First-principles data

r2SCAN+rVV10 gives monoclinic Co1 K2 O8 Rb1 V2 (C2/m) (remark: the magnetic order is undecided) a magnetic moment per atom of 0.29 μB/atom.
r2SCAN+rVV10 gives triclinic Cl4 Cs6 F30 O1 Re1 Ta5 (P1) a magnetic moment per atom of 0.00 μB/atom.
r2SCAN+U predicts that hexagonal Ni4 O7 Si1 (P6_3) has a magnetic moment per atom of 0.00 μB/atom.
r²SCAN gives rhombohedral B6 O12 W1 (R-3) a magnetic moment per atom of 0.00 μB/atom.
r2SCAN+U gives Lu4HfMo3O14 (R-3) (remark: the magnetic order is undecided) a magnetic moment per atom of 0.27 μB/atom.
r²SCAN gives cubic Co2 N1 Si1 V3 (Fd-3m) a magnetic moment per atom of 0.45 μB/atom.
r2SCAN+rVV10 gives tetragonal Be16 Mg4 S3 Se17 (P-4m2) a magnetic moment per atom of 0.00 μB/atom.
GGA-PBEsol predicts that tetragonal Li1 Nb3 (P4/mmm) has a magnetic moment per atom of 0.00 μB/atom.
r2SCAN+rVV10 predicts that orthorhombic Ge1 Sn2 Te3 (Cmc2_1) has a magnetic moment per atom of 0.00 μB/atom.
r²SCAN gives orthorhombic perovskite silver metaniobate (Pbcm) a magnetic moment per atom of 0.00 μB/atom.
r2SCANh gives tetragonal Al1 Li1 O4 Ti1 (P4_322) a magnetic moment per atom of 0.00 μB/atom.
r²SCAN predicts that trigonal Co3 Ge1 Si5 (P-3m1) has a magnetic moment per atom of 0.00 μB/atom.
r²SCAN gives tetragonal Os4 Re1 Zr5 (P4/m) a magnetic moment per atom of 0.00 μB/atom.
r²SCAN predicts that Os7Ga12Al12 (Pm-3) has a magnetic moment per atom of 0.00 μB/atom.
r²SCAN predicts that monoclinic Rb3 Sc1 Te3 (C2/m) has a magnetic moment per atom of 0.00 μB/atom.
r²SCAN gives orthorhombic Ge1 O4 Sn1 (Cmmm) a magnetic moment per atom of 0.00 μB/atom.